Simulation summary

HISS predicts that ordered In$_{0.8}$Ga$_{0.2}$P$_{0.2}$As$_{0.8}$ (space group No. 44) (ε = -2.4% along [010], all other strain components zero) has a computed band gap of 1.13 eV.